1. amorphous InGaZnO4, In atom (bonded to 4 O; to 5 O without the defect; 2.74 Å from the defect) at an O vacancy (charge 0; the missing O was bonded to 2 In, 1 Ga and 1 Zn; nearest metals Ga at 1.4 Å, In at 2.0 Å, Zn at 2.5 Å, In at 2.7 Å and Zn at 3.2 Å): LAK on r²SCAN geometries (remark: such values missed their lab check, which had only other elements; a learned potential made the glass) quadrupole coupling C_Q of ¹¹⁵In -126 MHz
2. amorphous InGaZnO_x (In/Ga/Zn molar ratio 4/2/3), In atom (neighbours O at 2.19, 2.19, 2.20, 2.23 and 2.24 Å; H at 1.83 Å; nearest metal Ga at 2.95 Å; 1.83 Å from the defect) at an O vacancy holding one H (charge -1; as H on metal; the missing O was bonded to 3 In; nearest metals In at 1.4 Å, In at 2.1 Å, In at 2.3 Å, Zn at 2.9 Å and Zn at 3.3 Å): LAK on r²SCAN geometries (remark: such values missed their lab check, which had only other elements; a learned potential made the glass; it may ionize in a larger cell; metals trap two of the electrons, and in HSE06 such forms are almost never as stable as charge +1) quadrupole coupling C_Q of ¹¹⁵In -181 MHz, field-gradient asymmetry η 0.71
3. amorphous InGaZnO_x (In/Ga/Zn molar ratio 2/1/2), In atom (with a share of the trapped electrons; neighbours O at 2.11, 2.14, 2.18, 2.22 and 2.43 Å; nearest metal In at 2.79 Å; 3.56 Å from the defect) at an O vacancy holding one H (charge -1; as H on metal; the missing O was bonded to 1 In, 1 Ga and 1 Zn; nearest metals Ga at 1.9 Å, Zn at 1.9 Å, In at 2.2 Å, In at 3.5 Å and Ga at 3.5 Å): r2SCAN (remark: such values missed their lab check, which had only other elements; a learned potential made the glass; it may ionize in a larger cell; metals trap two of the electrons, and in HSE06 such forms are almost never as stable as charge +1) quadrupole coupling C_Q of ¹¹⁵In -161 MHz, field-gradient asymmetry η 0.75
4. amorphous In-Ga-Zn oxide (In:Ga:Zn = 2:1:1), In atom (bonded to 4 O and 1 H; to 6 O without the defect; 1.82 Å from the defect) at an O vacancy holding one H (charge -1; as H on metal; the missing O was bonded to 3 In and 1 Zn; nearest metals Ga at 1.6 Å, In at 1.7 Å, In at 2.4 Å, Zn at 3.0 Å and In at 3.6 Å): r2SCAN (remark: such values missed their lab check, which had only other elements; a learned potential made the glass; metals trap two of the electrons, and in HSE06 such forms are almost never as stable as charge +1) quadrupole coupling C_Q of ¹¹⁵In -140 MHz, field-gradient asymmetry η 0.65
5. amorphous InGaZnO_x (In/Ga/Zn molar ratio 2/1/3), In atom (bonded to 5 O at 2.08 to 2.37 Å), pristine structure from quench run 2: LAK on r²SCAN geometries (remark: such values missed their lab check, which had only other elements; a learned potential made the glass) quadrupole coupling C_Q of ¹¹⁵In -251 MHz
6. amorphous In-Ga-Zn oxide (In:Ga:Zn = 1:1:2), In atom (bonded to 6 O at 2.06 to 2.49 Å), defect-free, quenched sample 2: HSE06 on r²SCAN geometries (remark: such values missed their lab check, which had only other elements; a learned potential made the glass) quadrupole coupling C_Q of ¹¹⁵In 411 MHz
7. amorphous In-Ga-Zn oxide (In:Ga:Zn = 5:1:6), In atom (bonded to 5 O; to 6 O without the defect; 2.67 Å from the defect) at an O vacancy (charge +2; the missing O was bonded to 2 In and 2 Zn; nearest metals In at 2.5 Å, Zn at 2.6 Å, Zn at 2.6 Å, Zn at 2.6 Å and In at 2.7 Å): r2SCAN (remark: such values missed their lab check, which had only other elements; a learned potential made the glass) quadrupole coupling C_Q of ¹¹⁵In 287 MHz, field-gradient asymmetry η 0.58
8. amorphous In-Ga-Zn oxide (In:Ga:Zn = 4:1:1), In atom (bonded to 5 O at 2.09 to 2.21 Å), defect-free, quenched sample 1: r2SCAN (remark: such values missed their lab check, which had only other elements; a learned potential made the glass) quadrupole coupling C_Q of ¹¹⁵In 125 MHz, field-gradient asymmetry η 0.36
9. am-In2O3, In atom (bonded to 5 O; 3.29 Å from the defect) at interstitial H (charge -1; as a hydroxyl; nearest metals In at 2.6 Å, In at 2.7 Å, In at 2.7 Å, In at 3.2 Å and In at 3.2 Å): LAK on r²SCAN geometries (remark: such values missed their lab check, which had only other elements; a learned potential made the glass; it may ionize in a larger cell; metals trap two of the electrons, and in HSE06 such forms are almost never as stable as charge +1; includes a lasting rearrangement of the glass) quadrupole coupling C_Q of ¹¹⁵In 298 MHz
10. indium zinc oxide (amorphous, 1 In per 1 Zn), In atom (bonded to 5 O at 2.13 to 2.31 Å), pristine structure from quench run 3: r²SCAN with semicore states (remark: such values missed their lab check, which had only other elements; a learned potential made the glass) quadrupole coupling C_Q of ¹¹⁵In 159 MHz
11. indium zinc oxide (amorphous, 5 In per 1 Zn), In atom (bonded to 5 O and 1 H; to 6 O without the defect; 1.87 Å from the defect) at an O vacancy holding two H (charge 0; as two H on metals; the missing O was bonded to 4 In and 1 Zn; nearest metals Zn at 1.7 Å, In at 2.4 Å, In at 2.6 Å, In at 2.7 Å and In at 2.7 Å): LAK on r²SCAN geometries (remark: such values missed their lab check, which had only other elements; a learned potential made the glass) quadrupole coupling C_Q of ¹¹⁵In 261 MHz
12. amorphous InGaZnO_x (In/Ga/Zn molar ratio 3/1/1), In atom (with a share of the trapped electrons; neighbours O at 2.13, 2.18 and 2.34 Å; nearest metal Zn at 2.61 Å; 2.87 Å from the defect) at interstitial H (charge -1; as a hydroxyl; nearest metals In at 2.7 Å, In at 2.8 Å, In at 2.9 Å, Ga at 2.9 Å and Zn at 3.1 Å): LAK on r²SCAN geometries (remark: such values missed their lab check, which had only other elements; a learned potential made the glass; it may ionize in a larger cell; metals trap two of the electrons, and in HSE06 such forms are almost never as stable as charge +1; includes a lasting rearrangement of the glass) quadrupole coupling C_Q of ¹¹⁵In 279 MHz, field-gradient asymmetry η 0.82
13. indium gallium oxide (amorphous, 3 In per 1 Ga), In atom (bonded to 5 O and 1 H; to 5 O without the defect; 2.07 Å from the defect) at interstitial H (charge -1; as H on metal; nearest metals In at 1.8 Å, In at 2.1 Å, In at 3.1 Å, In at 3.5 Å and In at 3.7 Å): LAK on r²SCAN geometries (remark: such values missed their lab check, which had only other elements; a learned potential made the glass; usually not the lowest form at this charge) quadrupole coupling C_Q of ¹¹⁵In -137 MHz
14. indium gallium oxide (amorphous, 1 In per 1 Ga), In atom (bonded to 6 O; 2.57 Å from the defect) at interstitial H (charge +1; as a hydroxyl; nearest metals In at 2.6 Å, Ga at 2.8 Å, In at 2.8 Å, Ga at 3.0 Å and Ga at 3.0 Å): r2SCAN (remark: such values missed their lab check, which had only other elements; a learned potential made the glass) quadrupole coupling C_Q of ¹¹⁵In -340 MHz, field-gradient asymmetry η 0.48
15. amorphous InGaZnO_x (In/Ga/Zn molar ratio 10/1/1), In atom (bonded to 5 O; to 6 O without the defect; 2.84 Å from the defect) at an O vacancy holding one H (charge +1; as H on metal; the missing O was bonded to 3 In and 1 Zn; nearest metals In at 2.1 Å, In at 2.2 Å, Zn at 2.4 Å, In at 2.8 Å and In at 3.4 Å): HSE06 on r²SCAN geometries (remark: such values missed their lab check, which had only other elements; a learned potential made the glass) quadrupole coupling C_Q of ¹¹⁵In -337 MHz
16. amorphous InGaZnO_x (In/Ga/Zn molar ratio 2/2/1), In atom (bonded to 4 O at 2.02 to 2.12 Å), pristine structure from quench run 4: r2SCAN (remark: such values missed their lab check, which had only other elements; a learned potential made the glass) quadrupole coupling C_Q of ¹¹⁵In 241 MHz, field-gradient asymmetry η 0.77
17. amorphous InGaZnO_x (In/Ga/Zn molar ratio 5/1/3), In atom (bonded to 6 O at 2.11 to 2.35 Å) (the highest in coupling of 3 such), pristine structure from quench run 1: r2SCAN (remark: such values missed their lab check, which had only other elements; a learned potential made the glass) quadrupole coupling C_Q of ¹¹⁵In 220 MHz, field-gradient asymmetry η 0.71